{"formula": "free-standing Hf0.5Zr0.5O2 slab (parent phase: polar orthorhombic Pca21, orientation: (101), cation layers: 8)", "case": "P ∥ c, alternating Hf/Zr planes, 1 × (NH2⁻ on the P+ face, H⁺ on the P− face) adsorbed per 37 Å²", "xc": "LDA on r2SCAN+rVV10 geometries", "remark": "not checked against measurements; the bare film is only metastable", "E(products) − E(reactants) per pair of charges put on the faces when the bare slab takes up NH3 [eV]": -2.622}
{"formula": "free-standing ZrO2 slab (parent phase: polar orthorhombic Pca21, orientation: (010), cation layers: 4)", "case": "polar axis along c, 2 H2O adsorbed on each surface per 27 Å² cell", "xc": "r2SCAN on r2SCAN+rVV10 geometries", "remark": "the same calculation in r2SCAN+rVV10 missed its lab check; the bare film is only metastable; it may have no barrier to the lower form; only metastable", "average adsorption energy E_ads per H2O molecule, referenced to the clean slab (negative if favourable) [eV]": -1.681}